## Mo(110)-(2×1) with 0.5 ML of O in threefold hollow sites, O atom (in C2F3O2; bonded to C) of reacted CF3COOH (split into C2F3O2 (on Mo) and H (on Mo)), θ = 0.89 nm⁻²
PBEsol ΔSCF on r2SCAN+rVV10 geometries results
remark: its lab check passed, but had no case like this; other products may be lower
core-level O 1s binding energy (from the Fermi level, calibrated to one measured line): 531.34 eV

## bare (100)-oriented silicon surface with asymmetric dimers in a primitive (2×2) pattern, Hf atom (bonded to 3 N and 5 C, and to Si of the surface) of intact adsorbed HfCp(NMe2)3, θ = 0.85 nm⁻²
r2SCAN ΔSCF on r2SCAN+rVV10 geometries results
remark: its lab check passed, but had no case like this; partly dissociated, with a bond stretched by over 18%; its calibration, in a metal, may not carry over; less sure, as electrons probably drifted into a level that the hole pulls down; less sure for a transition metal in a compound
core-level Hf 4f7/2 binding energy (from the vacuum level of the adsorbate-free surface, calibrated to one measured line): 21.60 eV

## phosphosilicate glass with one P to eight Si (modelled as Si32P4O74), one Xe atom, at one cell's lowest site, centred 3.25 Å from the nearest atom of the undisturbed glass, closest contact Xe to O 3.32 Å
PBE0-D3(BJ) on r2SCAN+rVV10 geometries results
remark: not checked against measurements; the glass is a bond-switching model
solution energy (from the free gas, negative if bound): -0.38 eV

## unsupported 6-cation-layer slab model of the rutile (P42/mnm) TiO2 (100) surface, 2×2 lateral supercell (A = 54 Å²), top and bottom surfaces each carrying 3 H2O
r2SCAN+rVV10 results
remark: not checked against measurements
polar displacement of the cations relative to the anions in the film's middle (in-plane magnitude): 0.075 Å
polar displacement of the cations relative to the anions in the film's middle (out-of-plane magnitude): 0.000 Å

## otherwise hydrogen-covered (000-1) face of 4H-SiC with bilayer steps, reaction PH3(g) → PH2* + H* (dissociative adsorption) at two neighbouring atoms of a step's edge (bare Si and bare Si), 2.62 nm² surface cell
rev-vdW-DF2//r2SCAN+rVV10 results
remark: r2SCAN+rVV10 missed its lab check on barriers; a barrierless path may exist; a spin crossing wasn't calculated; a structure isn't fully relaxed; its electronic state is in doubt
transition-state energy (relative to the separated reactants): -0.54 eV

## CH3NHC(ads) → CH2NHC(ads) + H(ads) on the Ni(111) surface
harmonic transition-state theory on optB88-vdW//rev-vdW-DF2 results
remark: the same calculation in rev-vdW-DF2 missed its lab check on barriers
log10 of the forward rate constant in s⁻¹ (200 °C): -0.9
log10 of the forward rate constant in s⁻¹ (300 °C): 1.3
log10 of the forward rate constant in s⁻¹ (400 °C): 2.9
log10 of the backward rate constant in s⁻¹ (300 °C, per site at unit coverages): 8.1

## amorphous SiO2 network, one Kr atom, at one cell's limiting aperture, a ring window of 7 Si and 7 O atoms, centered 2.19 Å from the closest atom of the undeformed glass, nearest contact Kr–O 2.63 Å
r2SCAN+rVV10 results
remark: not checked against measurements; a learned potential made the glass
barrier to permeation (highest point of the easiest path through the glass, relative to the free gas): 1.70 eV
barrier to diffusion (highest point of the easiest path through the glass, relative to the lowest site): 1.89 eV
zero-point correction to the barrier to permeation: 0.02 eV

## a-InGaZnO4 (low density, 4.75 g/cc), In atom (bonded to 4 O; 3.99 Å from the defect) at interstitial H (charge -1; as H on metal; nearest metals Zn at 1.7 Å, In at 2.1 Å, Zn at 2.9 Å, In at 2.9 Å and Ga at 3.3 Å)
LAK on r2SCAN geometries results
remark: such values missed their lab check, which had only other elements; a learned potential made the glass; usually not the lowest form at this charge; the sign means little, as η is near 1
quadrupole coupling C_Q of ¹¹⁵In: 133 MHz